formula, symmetry, system, theory, remark, result, measured
Cu₂AsBr, #156, -, PET-OMAD-S (machine-learned potential), -, formation energy 0.0 eV per atom, -
In₂O₃ (indium oxide), #152, -, HSE06+D3(BJ), -, calculated smallest direct gap 1.808 eV, In2O3 (Ia-3): band gap = 2.6 eV
CuBiS2, Pnma, "(010) surface, 5.8 Å film", GGA-PBEsol, -, ionization energy 5.1 eV, -
tetragonal rutile vanadium dioxide, -, "(100) surface plane, 6.8 Å thin film", vdW-DF2, -, work function 5.9 eV, VO2 (P21/c): work function = 4.81 eV
WGeSi, #63, "(010) surface plane, 16.1 Å thin film", r²SCAN, -, density of states within about 0.2 eV of the Fermi level 0.391 states/eV per atom, -
Sc₂Sb₂SeTe₅, #8, "2D sheet, 2 monolayers", GGA-PBEsol, "doubtful: the k-points may have missed a band edge, or a crossing of bands", ionization energy 5.0 eV, -
B4PN3, P-43m, "neutral P vacancy, 64-atom cell", LDA, -, calculated widest gap near the Fermi level 1.977 eV; calculated gap between filled and empty levels 0.000 eV, -
SnPbSeTe, #129, "(100) surface plane, 8.8 Å thin film", LAK, doubtful: it includes the strain energy of another functional's geometry, surface energy 0.1 J/m², -
Ru (ruthenium), -, "(0001) surface plane, 8.6 Å thin film", LDA, doubtful: it includes the strain energy of another functional's geometry, surface energy 3.4 J/m², -
Pb₂TeS, #166, "(112̄0) surface plane, 4.4 Å thin film", GGA-PBEsol, -, surface energy 0.3 J/m², -
Co₂PtCu, #47, "(110) surface plane, 6.3 Å thin film", GGA-PBEsol, -, work function 5.2 eV, -
CSi₃, #156, "(112̄0) surface plane, 5.1 Å thin film", r²SCAN, -, mean distance to the nearest neighbour 1.941 Å; distance between the film's outermost nuclei 4.564 Å; shortest distance between two atoms 1.611 Å, -